DFT results

- InGaZnO4 (space group P2/m), Zn(Ga)–Si(Ga) center, Ga and Zn ordered in rows, charge 0, atom: Zn with 5 O at 1.98 to 2.22 Å, part of the defect: HSE06 ΔSCF on r²SCAN geometries (remark: such values missed their lab check, which had only other elements) core-level Zn 2p binding-energy shift (relative to the perfect crystal) -0.04 eV